transition-state theory on HSE06-D3(BJ)//r2SCAN+rVV10 with a ωB97M-V cluster correction predicts that the etch step (*O)2SiF2 + HF(g) + NH3(g) → (*O)SiF3 + *OH + NH3(g) (HF breaking the Si-O back bond, with NH3 as the proton's relay) on F-terminated α-quartz SiO2(0001) (9.7 F/nm²) (supercell cross-section 1.44 nm²) (remark: r2SCAN+rVV10 missed its lab check on barriers; a barrierless path may exist; a higher saddle may lie on the way; the products lie above the transition state; the saddle covers only a later part of the step) has a log10 of the rate constant of crossing the barrier in s⁻¹ (from the start of the path, 25 °C) of 9.9, a log10 of the rate constant of crossing the barrier in s⁻¹ (from the start of the path, 250 °C) of 11.1 and a log10 of the rate constant of crossing the barrier in s⁻¹ (from the start of the path, 600 °C) of 11.8.

transition-state theory on r2SCAN+rVV10 predicts that the reaction Ge-H* + Ti(NMe2)4 → Ge-Ti(NMe2)3* + HNMe2 (ligand exchange on a hydrogen-ended surface) on H-passivated Ge(100)-(2×1), each dimer atom bonded to one H (periodic surface cell, 1.28 nm²) (remark: not checked against measurements; a lower path may exist) has a log10 of the rate constant of crossing the barrier in s⁻¹ (from the adsorbed state, 100 °C) of 9.2, a log10 of the rate constant of crossing the barrier in s⁻¹ (from the adsorbed state, 200 °C) of 10.0, a log10 of the rate constant of crossing the barrier in s⁻¹ (from the adsorbed state, 300 °C) of 10.5 and a log10 of the rate constant of crossing the barrier in s⁻¹ (from the adsorbed state, 400 °C) of 10.9.